{"compound": "monoclinic La4RhSn2", "space_group": "P2_1/m, No. 11", "system": "119Sn Mössbauer spectrum", "method": "DFT-r2SCAN", "average isomer shift relative to CaSnO3 or SnO2 [mm/s]": 1.88}
{"compound": "monoclinic CaAg2IrF8", "space_group": "P2/m, No. 10", "method": "DFT-r2SCAN", "free-carrier plasma frequency [eV]": 1.11, "Fermi velocity v_F (rms) [×10⁵ m/s]": 1.43, "ρλ [×10⁻¹⁶ Ω m²]": 60.5, "plasma frequency along the direction where it is lowest [eV]": 0.78, "ω_p,max [eV]": 1.54, "product of bulk resistivity and mean free path (ρ_0λ) along the optimal axis [×10⁻¹⁶ Ω m²]": 32.8}
{"compound": "monoclinic Zr4MnNiP2", "space_group": "Pm, No. 6", "method": "DFT-r2SCAN", "elastic constant C44 [GPa]": 104, "elastic constant C55 [GPa]": 80.0, "elastic constant C66 [GPa]": 88.6, "elastic constant C15 [GPa]": -9.0, "elastic constant C25 [GPa]": 5.6, "elastic constant C35 [GPa]": -4.5}
{"compound": "orthorhombic NaCeGa4S8", "space_group": "Fddd, No. 70", "method": "DFT-HSE06", "calculated smallest direct gap [eV]": 3.22}
{"compound": "tetragonal Ba5Gd8Zn4O21", "space_group": "I4/m, No. 87", "method": "DFT-r2SCAN", "convex hull distance ΔE_hull [meV per atom]": 0.0, "atomization energy per atom [eV per atom]": 5.92, "theoretical density [g/cc]": 7.58}
{"compound": "monoclinic RbTi2Br6", "space_group": "C2/m, No. 12", "method": "r2SCAN+U+rVV10", "effective hole mass parallel to b [m₀]": 1.9, "hole mass along the a-axis [m₀]": 4.4}
{"compound": "monoclinic K2DyTmS4", "space_group": "P2/m, No. 10", "method": "r2SCAN+rVV10", "effective mass of electrons [m₀]": 0.56}
{"compound": "orthorhombic RbAgH2Cl4", "space_group": "I222, No. 23", "method": "r2SCAN+rVV10", "hole mass parallel to the c-axis [m₀]": 4.6, "effective hole mass parallel to b [m₀]": 6.0, "hole mass along the a-axis [m₀]": 7.3}
{"compound": "orthorhombic Rh3BiTe", "space_group": "Pmc2_1, No. 26", "method": "DFT-r2SCAN", "atomic volume [Å^3/atom]": 20.1}
{"compound": "SrMgSn(PO4)2", "space_group": "P-1", "method": "DFT-r2SCAN", "calculated SOC-corrected minimum direct gap [eV]": 3.95}
{"compound": "triclinic Cs4PdP2S8", "space_group": "P-1, No. 2", "method": "r2SCAN+rVV10", "modulus of elasticity in shear [GPa]": 8.6, "tensile modulus [GPa]": 21.9, "Poisson ratio": 0.27, "theoretical density [g/cc]": 3.54, "bulk modulus −V(∂P/∂V) [GPa]": 15.0, "universal anisotropy index A^U": 1.2}
{"compound": "orthorhombic Cs2Li2HfTe4", "space_group": "C222, No. 21", "method": "r2SCAN+rVV10", "cesium 5p occupation number per atom": 6.0, "centre of gravity of the occupied Cs 5p states with respect to the top of the valence band [eV]": -8.49, "hafnium 5d occupation number per atom": 2.9, "tellurium 5s occupation number per atom": 1.8, "centre of gravity of the occupied Te 5s states with respect to the top of the valence band [eV]": -10.14, "tellurium 5p occupation number per atom": 4.9}
{"compound": "orthorhombic SrMg2In6", "space_group": "Immm, No. 71", "method": "DFT-r2SCAN", "EFG V_zz (Sr) [×10²¹ V/m²]": 3.28, "asymmetry parameter η of the Sr EFG tensor": 0.54, "magnitude of e²qQ/h at the Sr site [MHz]": 24.2, "highest NQR transition frequency for Sr [MHz]": 3.94, "EFG V_zz (Mg) [×10²¹ V/m²]": -0.64, "asymmetry parameter η of the Mg EFG tensor": 0.05}
{"compound": "tetragonal Sr2ScCrAsO3", "space_group": "P4/nmm, No. 129", "method": "DFT-r2SCAN", "volume dependence of the magnetic moment, ∂ln m/∂ln V": 0.60, "bulk modulus −V(∂P/∂V) [GPa]": 87.5}
{"compound": "triclinic C28H34Cl4Cu2N4O2", "space_group": "P1, No. 1", "method": "r2SCAN+rVV10", "atomic volume [Å^3/atom]": 9.6}
{"compound": "monoclinic Ac2CdZrO6", "space_group": "P2_1/c, No. 14", "method": "DFT-r2SCAN", "EFG V_zz (Cd) [×10²¹ V/m²]": -1.24, "asymmetry parameter η of the Cd EFG tensor": 0.91, "EFG V_zz (Ac) [×10²¹ V/m²]": -27.0, "asymmetry parameter η of the Ac EFG tensor": 0.19, "EFG V_zz (Zr) [×10²¹ V/m²]": 1.97, "asymmetry parameter η of the Zr EFG tensor": 0.63}